Computed values

[HISS] C dangling bond with three Si neighbors and an added H atom near the 4H-SiC(11-20)/SiO2 interface, site 0.9 Å into 4H-SiC from slab interface 1 (remark: one site in one model; a lower structure may be missing; the same calculation in HSE06 missed its lab check): passivation reaction energy (negative if exothermic) exchanging atoms with H2 molecules (Fermi level at mid-gap of 4H-SiC) = -2.23 eV
[HSE06 (partly with r2SCAN force constants) + T-matrix and Boltzmann transport] ZnInGaO4 in R3m, As_In, direction-averaged, ordered cell, neutral charge state, n_def = 1×10^20 cm^-3 (remark: the same calculation in r2SCAN missed its lab check; the real, disordered material conducts heat much less well): lattice thermal conductivity at 200 K = 34.6 W/(m K), lattice thermal conductivity at 400 K = 15.5 W/(m K), lattice thermal conductivity at 600 K = 10.1 W/(m K)
[HSE06 on r2SCAN+rVV10 geometries] Pca2_1 HfO2 (011) slab in vacuum (7 cation layers), polar c axis, bare surfaces (remark: not checked against measurements; it may have no barrier to the lower form; only metastable): vacuum level at the polarization's positive face minus that at its negative face = -2.20 eV
[HSE06-D3(BJ)//r2SCAN+rVV10] hydroxylated m-ZrO2(-111) with 4.5 bridging OH/nm², reaction O-H* + MoCl5 → O-MoCl4* + HCl, surface cell area 1.33 nm² (remark: r2SCAN+rVV10 missed its lab check on barriers; a lower path may exist; includes a rearrangement of the surface): activation barrier (from the adsorbed state) = 1.36 eV
[B2GP-PLYP-D3(BJ)//ωB97X-D3(BJ)] gas-phase dissociative electron attachment e⁻ + SiMe2(NHSiMe3) → SiMe2 + NHSiMe3⁻ (remark: not checked against measurements): thermochemical threshold energy at 0 K = 2.03 eV
[r²SCAN] quartz (SiO2) in P3221, C_O–C_O, charge -1, C1 symmetry, local vibrational mode: the highest of 2, shared by the defect's C and C, in a phonon gap: share of the mode's kinetic energy (on one of the defect's two C) = 0.46, share of the mode's kinetic energy (on the other of the defect's two C) = 0.20, share of the mode's kinetic energy (on a nearby O) = 0.07, share of the mode's kinetic energy (on a Si 1.80 Å from the defect's C) = 0.06, share of the mode's kinetic energy (on a Si 1.82 Å from the defect's C) = 0.04, angle of the motion from the c axis (for one of the defect's two C) = 56 degrees
[ωB97M-V//ωB97X-D3(BJ)] gaseous CF3CF2CFCF2CF2CF3 (remark: not checked against measurements): adiabatic ionization energy (the cation is rearranged) = 9.23 eV
[RPBE//PBE0-D3(BJ)] gas-phase reaction Sc(N(CH3)2)3 → ScH(N(CH3)2)2 + CH3NCH2 (remark: not checked against measurements): reaction enthalpy at 298 K = 154.8 kJ/mol
[r2SCAN with spin–orbit coupling + Boltzmann transport with a constant mean free path] L12 LaPd3 in Pm-3m, r2SCAN-relaxed structure (remark: the same calculation in r2SCAN missed its lab check): ordinary weak-field Hall coefficient at 295 K (negative if electron-like) = 1.18 ×10⁻¹⁰ m³/C
[harmonic transition-state theory on r2SCAN+rVV10//rev-vdW-DF2] *CF3C(O)2CC(CF3)O → *CF3C(O)CC(CF3)O + *O over Rh(211) (remark: the same calculation in rev-vdW-DF2 missed its lab check on barriers; the slab's lower magnetic state isn't used): log10 of the forward rate constant in s⁻¹ (200 °C) = 8.3, log10 of the forward rate constant in s⁻¹ (300 °C) = 9.2, log10 of the forward rate constant in s⁻¹ (400 °C) = 9.8, log10 of the backward rate constant in s⁻¹ (300 °C, per site at unit coverages) = 2.7
[a collision-limit estimate on r2SCAN-D4//PBE0-D3(BJ)] the gas-phase reaction WCp2H2 → WCp2H + H (remark: not checked against measurements): log10 of an upper bound on the high-pressure rate constant in s⁻¹ (200 °C) = -16.4, log10 of an upper bound on the high-pressure rate constant in s⁻¹ (300 °C) = -10.6, log10 of an upper bound on the high-pressure rate constant in s⁻¹ (400 °C) = -6.4
[scalar-relativistic r2SCAN] P–Cd pair (neutral atoms, isolated), zero of energy at infinitely separated atoms, lowest electronic state obtained (remark: not checked against measurements): interaction energy (1.2 Å apart) = 45.67 eV, interaction energy (1.3 Å apart) = 30.25 eV, interaction energy (1.4 Å apart) = 20.09 eV, interaction energy (1.5 Å apart) = 13.25 eV, interaction energy (1.6 Å apart) = 8.589 eV, interaction energy (1.8 Å apart) = 3.283 eV
[scalar-relativistic r2SCAN] Ge–As pair (neutral atoms, isolated), lowest-lying state found, unrestricted orbitals: expectation value of S² (0.6 Å apart) = 0.75, expectation value of S² (0.7 Å apart) = 0.76, expectation value of S² (0.8 Å apart) = 0.75, expectation value of S² (0.9 Å apart) = 0.75, expectation value of S² (1 Å apart) = 0.75, expectation value of S² (1.1 Å apart) = 0.75
[HSE06] wurtzite GaN in P63mc, Ag_i, overall spin moment 1 μB when the defect charge is +2, 0 μB when it is +1 (remark: such barriers missed their lab check, and real ones can be far lower): classical capture barrier from the configuration-coordinate curves (hole capture at charge +1) = 0.03 eV, Marcus capture barrier (hole capture at charge +1) = 0.03 eV
[r²SCAN] interstitial N2 molecule in amorphous In-Ga-Zn oxide (In:Ga:Zn = 4:2:3), site next to a void, relaxing at q = 0 to an N2 molecule with no N–metal bonds, Fermi level at the CBM, referenced to gas-phase N2 (remark: a learned potential made the glass; not checked against measurements; without dispersion; one site in one model): formation energy (charge 0) = 1.92 eV
[one-shot HSE06 on r2SCAN+rVV10 orbitals and geometries] unsupported (010) nanosheet of 10 cation layers taken from the θ polymorph of Al2O3 (C2/m), indices based on a 11.8 × 2.9 × 5.6 Å unit cell, bare surfaces (remark: not checked against measurements; the k-mesh can miss a band edge): electron affinity (from the bulk band edge, mean of both faces) = 1.83 eV